First-principles data

With r2SCAN+rVV10, we obtain for BaCaZn intermetallic (P4/nmm, No. 129) a cell volume per atom of 35.4 Å3/atom.